Calculated properties

PbMg₂Zn₇SnTeO₁₆ [C222₁, No. 20] by r2SCAN => magnetic moment 0.00 μB/atom
Ba₂HfSnS₆ [P2₁/c, No. 14] by r²SCAN+rVV10 => magnetic moment 0.00 μB/atom
RhSiTe [P3̄m1, No. 164] by r²SCAN+rVV10 => magnetic moment 0.00 μB/atom
Y8HfN8F2 [R-3m] by r²SCAN+rVV10 => magnetic moment 0.00 μB/atom
Ag₂HgGeTe₂Se₂ [C2, No. 5] by r²SCAN+rVV10 => magnetic moment 0.00 μB/atom
LuZr₁₉Sb₁₂N₃Br [P312, No. 149] by r2SCAN => magnetic moment 0.00 μB/atom
Ho₇Pt₃ [P6₃mc, No. 186] by r2SCAN (remark: 4f moments left out) => magnetic moment 0.22 μB/atom
Ba2PdSe3 [Immm] by HSE06 => magnetic moment 0.00 μB/atom
βII-trilithium vanadate by r2SCAN => magnetic moment 0.00 μB/atom
Mg3Cu4CdP4 [Pm] by HSEsol => magnetic moment 0.00 μB/atom
Si12O23 [P2] by r2SCAN => magnetic moment 0.00 μB/atom
U₅Ge₃ [I4/mcm, No. 140] by PBEsol => magnetic moment 0.00 μB/atom